compound, symmetry, case, theory, remark, result
CsTlCu2Br4, I222, -, DFT-PBEsol, -, cell volume per atom 33.2 Å^3/atom
tetragonal ordered LaCoGe0.5Si0.5, "P4mm, #99", -, DFT-HSE06, doubtful: it relaxed to a cell whose proportions differ from the given one's by over 8%, cell volume per atom 21.6 Å^3/atom
orthorhombic MgZn2Ge3, "Cmmm, #65", -, DFT-HSE06, -, density of states N(E) averaged over approximately EF ± 0.2 eV 0.301 states/eV per atom
Ag2B2SeS3, P1, -, GW (G₀W₀@PBEsol), -, computed band-gap energy 2.37 eV
hexagonal YRuSi, "P-6m2, #187", -, DFT-PBEsol, -, density of states N(E) averaged over approximately EF ± 0.2 eV 0.848 states/eV per atom; average Fermi velocity 3.309 10⁵ m/s; arithmetic mean of the Voigt and Reuss shear moduli 27.46 GPa; Young's modulus E in the Hill approximation 75.37 GPa; c11 210.6 GPa; c12 144.7 GPa
trigonal Ge6SiC, "P3m1, #156", -, PET-OMAD-S (machine-learned potential), -, cell volume per atom 19.5 Å^3/atom
YIn2GaO6, P-6m2, -, DFT-r2SCAN, -, computed band-gap energy 2.03 eV
cubic PtLiAgSb, "F-43m, #216", on the lattice of PtPdAgSb, DFT-r2SCAN, -, density of states N(E) averaged over approximately EF ± 0.2 eV 0.281 states/eV per atom; average Fermi velocity 8.736 10⁵ m/s
orthorhombic MgLa2O4, "Imma, #74", -, DFT-HSE06, without LO-TO splitting, highest-frequency Γ mode without LO–TO splitting 594 1/cm
orthorhombic TiGeO4, "Cmmm, #65", at 5 GPa, DFT (LDA), -, computed minimum vertical band gap 1.250 eV
tetragonal SrNi2Si2, "I4/mmm, #139", -, PET-OMat-S (machine-learned potential), without LO-TO splitting, highest-frequency Γ mode without LO–TO splitting 334 1/cm
Hf2Si, I4/mcm, +2.4% biaxial strain in the (001) plane, DFT-HSE06, -, ΔE vs. the undeformed cell 20.08 meV per atom; mean biaxial stress (tension positive) 7.012 GPa
antifluorite Mg2C, -, +1.5% biaxial strain in the (001) plane, vdW-DF-cx, -, lowest zone-center optical phonon frequency (negative if imaginary) 355.2 1/cm
tetragonal In6AlSb7, "I-4m2, #119", -, revM11, "doubtful: the k-mesh, or the interpolation on it, may be too coarse", computed band-gap energy 6.23 eV
rhombohedral ordered AlP0.6Sb0.4, "R3m, #160", -4.5% biaxial strain in the (10-10) plane, DFT-PBEsol, -, ΔE vs. the undeformed cell 39.62 meV per atom; mean biaxial stress (tension positive) -5.854 GPa
monoclinic BaBeGeO4, "Cm, #8", -, DFT-HSE06, -, computed band-gap energy 5.80 eV